Simulation summary

Task: estimate the DFT (PBEsol) result for the (100) surface of Fe4Ni5 (I4/mmm) (11.3 Å film).
Answer: net magnetic moment 1.57 μB/atom

Q: What does OFR2 give for BaCa2Mg9 (R-3m)?
A: The density of states within about 0.4 eV of the Fermi level is 0.621 states/eV per atom.

Task: estimate the HISS result for a film, in (11-20) orientation, of BaAlSnH (≈11-Å-thick layer with the outermost H substituted by F, indices in the ordered crystal's lattice basis).
Answer: theoretical smallest direct gap 1.004 eV

Q: What does hybrid DFT (HSE06) give for YTiCu2Pd4 (Pmm2)?
A: The theoretical band gap is 0.00 eV.

Task: estimate the hybrid DFT (HSE06) result for In on the Fe site (In_Fe) (15-fold site) in Fe5Si3 (P6_3/mcm) (1/20 substitution).
Answer: density of states within about 0.4 eV of the Fermi level 0.237 states/eV per atom, spin polarisation near the Fermi level -27.27 % and largest spin moment on one atom 2.748 μB

Q: What does PET-OMAD-S (machine-learned potential) give for Tl4Ga4S6TeSe (Cm)?
A: The formation energy is -0.32 eV/atom.

Task: estimate the DFT (r2SCAN) result for filled skutterudite SrPt4Ge12.
Answer: density of states within about 0.4 eV of the Fermi level 0.479 states/eV per atom

Task: estimate the DFT (r2SCAN) result for S on the N site (S_N) (site 2 of 4) in In3N2P (P1) (1/16 substitution) (remark: doubtful).
Answer: substitution energy -1.18 eV

Task: estimate the DFT (PBEsol) result for Y substituting for La in La2RuNi3 (R-3m) (1 in 8).
Answer: substitution energy -0.16 eV

Q: What does DFT-LDA give for a neutral Co vacancy (next to 6 Al, 6 Co and 2 Ge) in Co4Al3Ge (Pmmm) (32-atom cell, from the pure elements) (remark: doubtful: it includes the strain energy of another functional's geometry)?
A: The formation energy is 0.75 eV.

Task: estimate the HISS result for the (110) surface of Ta2NbMo3 (P4/mmm) (4.5 Å film).
Answer: density of states within about 0.2 eV of the Fermi level 0.846 states/eV per atom

Q: What does hybrid DFT (HSE06) give for the (010) surface of SrPd2Al (Pmmn) (13.7 Å film)?
A: The theoretical band gap is 0.00 eV.

Task: estimate the DFT (PBEsol) result for a (010)-oriented Sr2MgPt2Sn3 surface (Cm) (t_film = 4.4 Å).
Answer: density of states within about 0.2 eV of the Fermi level 0.573 states/eV per atom

Q: What does rMS-RPBEl give for the (100) facet of AgSbS2 (silver antimony sulfide) (P4mm) (t_film = 5.5 Å) (remark: doubtful)?
A: The surface energy is -0.01 J/m2.

Task: estimate the MACE-MPA-0 (machine-learned potential) result for Zr4Cu3AuAlGa3 (R3m).
Answer: volume 18.9 Å³/atom

Q: What does r²SCAN+SOC give for a (101)-oriented MoPt3Cu2 surface (P4/mmm) (t_film = 8.0 Å)?
A: The density of states within about 0.2 eV of the Fermi level is 0.728 states/eV per atom.